When V_N defect in the interface region of Al2O3 on GaN(0001) (distance from interface 2 6.2 Å, within GaN, (000-1) N-face in contact with Al2O3) is calculated with TASK (remark: one site in one model; shallow levels aren't counted), the equilibrium trap charge state with the Fermi level at E_v of GaN is 1 e and the most stable defect charge when the Fermi energy is at the bottom of the GaN conduction band is -1 e.
When (V_N + H) near the interface of GaN(0001) with overlying Al2SiO5 (distance from interface 1 1.5 Å, within GaN, (0001) Ga-face in contact with Al2SiO5) is calculated with r2SCAN (remark: one site in one model; shallow levels aren't counted; the passivant doesn't stay bonded at the defect; includes a wider rearrangement of the stack; its depth differs with its charge), the equilibrium trap charge state with the Fermi level at E_v of GaN is 4 e and the most stable defect charge when the Fermi energy is at the bottom of the GaN conduction band is 0.00 e.
We ran HSE06 on S on N's site with added H near the interface of SiO2 on the polar faces of GaN (3.9 Å into the GaN from interface 1, the Ga face, (0001), of GaN against SiO2) (remark: one site in one model; shallow levels aren't counted) and found that its equilibrium trap charge state with the Fermi level at E_v of GaN is 2 e and its most stable defect charge when the Fermi energy is at the bottom of the GaN conduction band is 0.00 e.
We ran TASK on an N vacancy plus H close to the interface between Si3N4 and a polar face of GaN (distance from interface 1 3.9 Å, within GaN, (0001) Ga-face in contact with Si3N4) (remark: one site in one model; shallow levels aren't counted; the passivant doesn't stay bonded at the defect) and found that its equilibrium trap charge state with the Fermi level at E_v of GaN is 2 e and its most stable defect charge when the Fermi energy is at the bottom of the GaN conduction band is 0.00 e.